First-principles data

NbRh₆Pt₂ [C2/m, no. 12]
functional: r2SCAN
remark: metallic, and in good metals electrons carry most of the heat
bulk over shear modulus: 1.99
longitudinal sound speed: 5.69 km/s
transverse sound speed: 3.12 km/s
mean sound speed: 3.48 km/s
Debye temperature: 425 K
minimum lattice thermal conductivity: 1.1 W/(m K)

ScTiRh₆ [P4/mmm, no. 123]
functional: r2SCAN
remark: metallic, and in good metals electrons carry most of the heat
bulk over shear modulus: 2.02
longitudinal sound speed: 6.03 km/s
transverse sound speed: 3.29 km/s
mean sound speed: 3.67 km/s
Debye temperature: 449 K
minimum lattice thermal conductivity: 1.2 W/(m K)